Calculated properties

At the hybrid DFT (HSE06) level, an oxygen divacancy in polar orthorhombic hafnium oxide (Pca21) (charge -1, spin 1/2, on the O site with 4 Hf at a mean 2.18 Å and the O site with 4 Hf at a mean 2.18 Å, about C1 symmetry, nucleus: Hf with 6 O at 2.03 to 2.20 Å, 3.32 Å from the atom with the most spin) (remark: hardly checked against measurements for such a metal; this charge is never the stable one; the electron may be partly the host's own; the orbital term is left out, and may be large; the isotropic part lacks core polarization) shows a ¹⁷⁷Hf principal hyperfine coupling constant (smallest in magnitude) of 13.7 MHz, a ¹⁷⁷Hf A-tensor eigenvalue of intermediate magnitude of 17.6 MHz and a largest-magnitude principal value of the ¹⁷⁷Hf hyperfine tensor of 21.6 MHz.